DFT results

compound & space group & system & method & result \\
\hline
LaLu3Co4Si4 & I4mm & - & DFT-PBEsol & bulk elastic modulus 91 GPa \\
CaPdSiN & P4/nmm & - & DFT (r2SCAN) & intrinsic resistivity at 300 K 27.9 micro-ohm cm \\
Ba2Cd2O2SeTe & P3m1 & on the lattice of Ba2Zn2O2SeTe & hybrid DFT (HSE06) & calculated E$_{g}$ 1.91 eV \\
NbPt2 & Fd-3m & - & SCAN & average DOS within approximately ±0.2 eV of the Fermi level 0.985 states/eV per atom \\